Relaxed structures from a DFT study of the reaction C2H5* + H* → C2H6(g) (recombinative desorption) at two bonded surface atoms (In-C2H5 and Sb-H) on otherwise clean InSb(110)

They can include metastable forms and reference structures, such as a clean host or a free molecule. Learned potentials proposed many of the starting structures, and made any amorphous part.

A slab (C2H18In30Sb30), relaxed in r2SCAN+rVV10 with the first 24 atoms held:
80
Lattice="13.8336 0 0 0 13.0424 0 0 0 30" pbc="T T F"
H 0 1.01 6
H 4.611 1.01 6
H 9.222 1.01 6
H 2.306 3.898 6.024
H 6.917 3.898 6.024
H 11.528 3.898 6.024
H 0 7.532 6
H 4.611 7.532 6
H 9.222 7.532 6
H 2.306 10.419 6.024
H 6.917 10.419 6.024
H 11.528 10.419 6.024
In 0 0 7.429
In 4.611 0 7.429
In 9.222 0 7.429
Sb 2.306 4.891 7.429
Sb 6.917 4.891 7.429
Sb 11.528 4.891 7.429
In 0 6.521 7.429
In 4.611 6.521 7.429
In 9.222 6.521 7.429
Sb 2.306 11.412 7.429
Sb 6.917 11.412 7.429
Sb 11.528 11.412 7.429
In 2.305 3.149 9.661
In 6.916 3.161 9.683
In 11.531 3.164 9.686
In 2.317 9.687 9.688
In 6.915 9.679 9.679
In 11.524 9.687 9.684
Sb -0.001 1.523 9.767
Sb 4.614 1.525 9.764
Sb 9.223 1.537 9.753
Sb 4.613 8.045 9.768
Sb 9.224 8.048 9.765
Sb 0.003 8.062 9.754
Sb 2.311 4.772 11.978
Sb 6.923 4.758 12.025
Sb 11.528 4.763 12.033
In 4.628 6.401 12.049
In 9.221 6.406 12.046
In 13.832 6.402 12.017
Sb 6.932 11.274 12.024
Sb 11.513 11.292 12.024
In 0.004 12.907 12.038
In 4.623 12.907 12.032
In 9.215 12.943 12.031
Sb 2.313 11.265 12.05
Sb 4.655 1.536 14.32
Sb 13.824 1.538 14.326
Sb 9.187 1.572 14.312
In 2.326 3.121 14.277
Sb 0.002 8.111 14.278
Sb 9.208 8.053 14.345
In 11.513 3.183 14.41
Sb 4.635 7.981 14.366
In 2.384 9.683 14.436
In 6.877 9.695 14.398
In 11.503 9.72 14.4
In 6.901 3.277 14.457
In 13.64 5.997 16.071
In 0.021 12.417 16.098
In 4.626 12.426 16.11
In 9.223 12.454 16.083
In 9.192 5.908 16.154
Sb 2.4 4.945 16.456
In 4.91 6.503 16.775
Sb 2.323 11.049 16.934
Sb 6.937 11.051 16.906
Sb 11.527 11.071 16.904
Sb 6.923 4.518 16.986
Sb 11.492 4.499 16.955
H 2.125 3.838 17.727
H 5.052 8.684 18.392
C 4.584 7.713 18.575
H 3.506 7.879 18.647
H 6.217 6.893 19.759
C 5.138 7.048 19.828
H 4.684 6.069 20.001
H 4.952 7.652 20.721
